Computed values

cubic Cl₆K₂Sn | r²SCAN+rVV10 | net magnetic moment: 0.00 μB/atom
Co₂In₄SnZr₄ (P2/m) | r²SCAN | net magnetic moment: 0.00 μB/atom
PbFCl-type BaBrH | r²SCAN | net magnetic moment: 0.00 μB/atom
CaLa₂Se₄ (I-42d) | HSE06 | net magnetic moment: 0.00 μB/atom
protoenstatite (MgO₃Si) | r²SCAN | net magnetic moment: 0.00 μB/atom
Ti3O2 (R-3c) | r²SCAN | net magnetic moment: 0.00 μB/atom
zinc-blende SZn (F-43m) | r²SCANh | net magnetic moment: 0.00 μB/atom
N₅Zr₈ (R-3m) | r²SCAN | net magnetic moment: 0.00 μB/atom
Cs₂Hg₃I₈ (Cm) | r²SCAN | net magnetic moment: 0.00 μB/atom
AsInS₃ (Cmc2₁) | rev-vdW-DF2 | net magnetic moment: 0.00 μB/atom
ordered Hf₀.₂Zr₀.₈N (I4/m) | r²SCAN | net magnetic moment: 0.00 μB/atom
Sr2CaF6 (Immm) | r²SCAN | net magnetic moment: 0.00 μB/atom
AlBaH₅ (Pna2₁) | r²SCAN | net magnetic moment: 0.00 μB/atom
O₈PbSe₂U (Pmc2₁) | r²SCANh | net magnetic moment: 0.00 μB/atom
BiNa₂Tl (Pmmn) | r²SCAN+rVV10 | net magnetic moment: 0.00 μB/atom
B₂BeC₂ (Pmmn) | r²SCAN | net magnetic moment: 0.00 μB/atom